First-principles data

Calculations on Na₇O₆P (Pna2₁, #33) (element: Na, temperature: 600, vacancies: 2) with PET-MAD corrected by r2SCAN, by classical dynamics (remark: an upper limit) yield a log10 of the Na tracer diffusion coefficient (or its upper bound) at 600 K with 2% Na vacancies, from MD with a DFT-corrected potential of -5.69 cm²/s and a logarithm of the sodium ion conductivity (or its upper limit) at 600 K with 2% vacancies on the sodium sublattice of -0.47 log₁₀ of S/cm. Calculations on WNa₆SiS₈ (I4̄, #82) (element: Na, temperature: 600, vacancies: 2) with PET-MAD corrected by r2SCAN, by classical dynamics yield a log10 of the Na tracer diffusion coefficient (or its upper bound) at 600 K with 2% Na vacancies, from MD with a DFT-corrected potential of -5.72 cm²/s, a logarithm of the sodium ion conductivity (or its upper limit) at 600 K with 2% vacancies on the sodium sublattice of -0.60 log₁₀ of S/cm and an Ea for Na diffusion (2% Na-site vacancies, DFT-corrected MLIP-MD) of 0.22 eV. Calculations on Na7O3(OH) (R3m) (element: Na, temperature: 600, vacancies: 2) with PET-MAD corrected by r2SCAN, by classical dynamics yield a log10 of the Na tracer diffusion coefficient (or its upper bound) at 600 K with 2% Na vacancies, from MD with a DFT-corrected potential of -6.04 cm²/s, a logarithm of the sodium ion conductivity (or its upper limit) at 600 K with 2% vacancies on the sodium sublattice of -0.89 log₁₀ of S/cm and an Ea for Na diffusion (2% Na-site vacancies, DFT-corrected MLIP-MD) of 0.35 eV. Calculations on WTa₂Na₈Se₁₂ (Cc, #9) (element: Na, temperature: 600, vacancies: 2) with PET-MAD corrected by r2SCAN+rVV10, by classical dynamics yield a log10 of the Na tracer diffusion coefficient (or its upper bound) at 600 K with 2% Na vacancies, from MD with a DFT-corrected potential of -4.99 cm²/s, a logarithm of the sodium ion conductivity (or its upper limit) at 600 K with 2% vacancies on the sodium sublattice of -0.07 log₁₀ of S/cm and an Ea for Na diffusion (2% Na-site vacancies, DFT-corrected MLIP-MD) of 0.12 eV. Calculations on WVNa₅Se₈ (C2, #5) (element: Na, temperature: 600, vacancies: 2) with PET-MAD corrected by r2SCAN+rVV10, by classical dynamics yield a log10 of the Na tracer diffusion coefficient (or its upper bound) at 600 K with 2% Na vacancies, from MD with a DFT-corrected potential of -4.88 cm²/s, a logarithm of the sodium ion conductivity (or its upper limit) at 600 K with 2% vacancies on the sodium sublattice of -0.02 log₁₀ of S/cm and an Ea for Na diffusion (2% Na-site vacancies, DFT-corrected MLIP-MD) of 0.12 eV.